First-principles data

Crystal	Theory	Remark	Result
film of cubic YB6(111) on fcc Cu(111)	r²SCAN+rVV10	-	work per unit area to separate the interface into two free surfaces 2.32 J/m²; smallest cross-interface atomic separation 2.07 Å; contact potential difference (CPD) -0.756 eV
film of rhombohedral NaInSe2(10-14) on defect chalcopyrite ZnIn2Se4(100)	r²SCAN+rVV10	-	work per unit area to separate the interface into two free surfaces 0.224 J/m²; smallest cross-interface atomic separation 2.94 Å; interface dipole 0.0907 eV
Fm-3m CaSe(100) on Ibam SiSe2(010)	r²SCAN+rVV10	-	work per unit area to separate the interface into two free surfaces 0.356 J/m²; smallest cross-interface atomic separation 3.13 Å; interface dipole 0.305 eV
I41md NbP(101) on Fm-3m Cu(111), fit 4	r²SCAN+rVV10	-	work per unit area to separate the interface into two free surfaces 2.94 J/m²; smallest cross-interface atomic separation 2.17 Å; contact potential difference (CPD) -0.435 eV
film of tetragonal CoPt(100) on cubic InSb(110)	r²SCAN+rVV10	this method failed a lab check: work of separation	work per unit area to separate the interface into two free surfaces 2.69 J/m²
P4/mmm MnIr(101) on Pm-3m Fe4N(111)	r²SCAN+rVV10	-	work per unit area to separate the interface into two free surfaces 4.83 J/m²; smallest cross-interface atomic separation 2.51 Å; contact potential difference (CPD) 0.238 eV
film of orthorhombic Cu2SnTe3(010) on tetragonal AgInS2(101)	r²SCAN+rVV10	this method failed a lab check: work of separation	work per unit area to separate the interface into two free surfaces 0.388 J/m²
film of monoclinic CaGa4O7(20-1) on hexagonal WSe2(0001)	r²SCAN+rVV10	-	work per unit area to separate the interface into two free surfaces 0.387 J/m²; smallest cross-interface atomic separation 2.93 Å; interface dipole 0.402 eV
Ir(111) coating on TiO2(101) (rutile type)	r²SCAN+rVV10	this method failed a lab check: a work of adhesion's change between two substrates	reversible work per unit area to separate the interface into two free surfaces 1.40 J/m²; interfacial work of adhesion (bounded above by 2γ of the metal) 1.40 J/m²; wetting angle 121 degrees
film of hexagonal Ti2AlC(0001) on cubic TiRu(110)	r²SCAN+rVV10	-	work per unit area to separate the interface into two free surfaces 4.72 J/m²; smallest cross-interface atomic separation 2.51 Å; contact potential difference (CPD) 0.193 eV
film of tetragonal Cu2CdGeSe4(001) on cubic AlAs(110), coincidence cell 2	r²SCAN+rVV10	-	work per unit area to separate the interface into two free surfaces 0.416 J/m²; smallest cross-interface atomic separation 2.37 Å; interface dipole 0.204 eV
film of orthorhombic FeAl6(001) on rock-salt LiH(100)	r²SCAN+rVV10	this method failed a lab check: work of separation	work per unit area to separate the interface into two free surfaces 0.550 J/m²
Pm-3m Sc3InN(110) on Pm-3m LaAlO3(110), fit 2	r²SCAN+rVV10	this method failed a lab check: work of separation	work per unit area to separate the interface into two free surfaces 1.58 J/m²
Fd-3m HfW2(111) on Fd-3m ZrW2(111)	r²SCAN+rVV10	-	work per unit area to separate the interface into two free surfaces 7.36 J/m²; smallest cross-interface atomic separation 2.67 Å; contact potential difference (CPD) -1.36 eV
film of monoclinic As2Te3(201) on tetragonal SnO2(100)	r²SCAN+rVV10	-	work per unit area to separate the interface into two free surfaces 0.290 J/m²; smallest cross-interface atomic separation 3.02 Å; interface dipole -1.24 eV
Au(111) on CaCO3(10−14) (calcite structure)	r²SCAN+rVV10	this method failed a lab check: a work of adhesion's change between two substrates	reversible work per unit area to separate the interface into two free surfaces 0.520 J/m²; interfacial work of adhesion (bounded above by 2γ of the metal) 0.516 J/m²; wetting angle 125 degrees
film of rhombohedral LiRhO2(0001) on perovskite YCrO3(110)	r²SCAN+rVV10	-	work per unit area to separate the interface into two free surfaces 1.37 J/m²; smallest cross-interface atomic separation 1.86 Å; interface dipole -0.219 eV
Fm-3m Ag(111) on P-3m1 BaMg2As2(0001), fit 2	r²SCAN+rVV10	this method failed a lab check: work of separation	work per unit area to separate the interface into two free surfaces 1.13 J/m²
film of orthorhombic TcP3(100) on cubic MgRh2O4(111)	r²SCAN+rVV10	-	work per unit area to separate the interface into two free surfaces 1.62 J/m²; smallest cross-interface atomic separation 2.18 Å; interface dipole 1.14 eV
film of fcc Cu(100) on rock-salt TmN(100)	r²SCAN+rVV10	this method failed a lab check: work of separation	work per unit area to separate the interface into two free surfaces 1.54 J/m²
film of tetragonal Sn(110) on β-Mo2N(100)	r²SCAN+rVV10	-	work per unit area to separate the interface into two free surfaces 2.32 J/m²; smallest cross-interface atomic separation 2.76 Å; contact potential difference (CPD) 0.531 eV
Fm-3m Au(111) on P3121 GaPO4(10-12), fit 2	r²SCAN+rVV10	this method failed a lab check: work of separation	work per unit area to separate the interface into two free surfaces 0.707 J/m²
film of hexagonal CaAgAs(10-10) on rhombohedral Al2O3(0001)	r²SCAN+rVV10	-	work per unit area to separate the interface into two free surfaces 1.74 J/m²; smallest cross-interface atomic separation 2.31 Å; interface dipole 0.271 eV
P63/m Nb3Se4(10-10) on P63/m Nb3S4(10-10)	r²SCAN+rVV10	-	work per unit area to separate the interface into two free surfaces 1.91 J/m²; smallest cross-interface atomic separation 2.63 Å; contact potential difference (CPD) -0.0908 eV